Simulation summary

[r²SCAN] cesium sodium copper arsenide CsNa₂Cu₃As₂ in R-3m: splitting of the top two valence bands = 0.00 eV
[r²SCAN] Nb6Mo3Mn in P21/m: mean atoms-in-molecules (AIM) basin volume for Nb = 16.1 Å^3, mean atoms-in-molecules (AIM) basin volume for Mo = 18.5 Å^3, mean atoms-in-molecules (AIM) basin volume for Mn = 15.5 Å^3
[r²SCAN] MgP₃O₉ in Cc: net spin moment = 0.08 μB per atom
[r²SCAN] calcium copper antimonide Ca₂Cu₆Sb₅ in I4/mmm: mean net atomic charge of Ca from Bader analysis = 1.45 e, mean net atomic charge of Cu from Bader analysis = 0.00 e, mean net atomic charge of Sb from Bader analysis = -0.58 e
[r²SCAN] calcium manganese phosphide Ca₂MnP₂ in Ibam: formation enthalpy = -1.19 eV per atom
[r2SCAN+rVV10 shifted to the HSE06 gap] palladium sulfide Pd₂S₃ in Cmcm: zero-frequency electronic refractive index = 3.30, high-frequency dielectric constant ε∞ = 10.9, real refractive index (589 nm) = 4.72, Δn (long-wavelength limit) = 0.530, Δn at 589 nm = 1.298, direct optical absorption onset E_onset at 1 μm⁻¹ = 1.58 eV
[r²SCAN] LaMg3Zn2 in C2/m: dNN(Zn–Zn) = 2.39 Å, nearest-neighbour bond length d(Mg–Zn) = 2.72 Å, nearest-neighbour bond length d(La–Zn) = 3.26 Å
[r²SCAN] intermetallic YNi₄Ga in P-6m2: occupation n_4p per Ga atom = 2.6, centroid of the occupied Ga 4p PDOS (EF = 0) = -3.56 eV
[r²SCAN] Zr3AlS in Cmcm (remark: metallic, and in good metals electrons carry most of the heat): ratio of bulk to shear moduli (K/G) = 2.20, speed of longitudinal sound waves = 6.00 km s⁻¹, transverse acoustic velocity = 3.19 km s⁻¹, average sound speed v_avg = 3.57 km s⁻¹, ΘD = 390 K, lower limit of lattice thermal conductivity = 0.93 W m⁻¹ K⁻¹
[r²SCAN] Hf2VAl3 in R-3m: dNN(Al–Al) = 2.64 Å, nearest-neighbour bond length d(V–Al) = 2.64 Å, nearest-neighbour bond length d(Hf–Al) = 3.07 Å
[r2SCAN+rVV10] KC₆O₃NH₂Cl₂ in P-1: slope of Eg versus pressure = -103 meV/GPa, computed dE_g/d ln V = 0.93 eV, computed rate of change of the minimum vertical gap with the natural logarithm of volume = 0.82 eV, B = 9.1 GPa
[r²SCAN] silver chromium titanium sulfide Ag₃CrTi₃S₈ in R-3m: ωp = 1.65 eV, r.m.s. Fermi speed = 3.05 ×10⁵ m/s, interconnect figure of merit ρλ = 56.8 ×10⁻¹⁶ Ω m², minimum plasma energy ħω_p = 0.58 eV, ħω_p (max) = 1.97 eV, product of bulk resistivity and mean free path (ρ0λ) along the optimal axis = 39.7 ×10⁻¹⁶ Ω m²